Simulation summary

[r2SCAN+rVV10] a free-standing (011) film of 4 cation layers cut from polar orthorhombic (Pca21) HfO2, polar axis c, with 1 × (OH⁻ added on the positive face and H⁺ added on the negative face) per 37 Å² cell (remark: not checked against measurements): surface stress along the 5.22 Å cell edge (tensile positive) = -0.91 N/m, surface stress τ transverse to the 5.22 Å unit-cell edge (τ > 0 tensile) = 3.74 N/m, absolute shear surface stress along the 5.22 Å lattice vector = 0.12 N/m